Simulation summary

At the DD-r2SCAN level, C replacing O in monoclinic HfO2 (P2_1/c, monoclinic) (at the O site with 3 Hf neighbors (average distance 2.08 Å), spin moment 1 μB in the +5 charge state and 0 μB in the +4 charge state) (remark: it has rearranged away from the named sites; one charge is never the lowest (negative U)) shows a mass-weighted atomic displacement between the relaxed +5 and +4 charge states of 12.15 amu^½ Å and a largest single-atom relaxation between charge states +5 and +4 of 2.40 angstrom.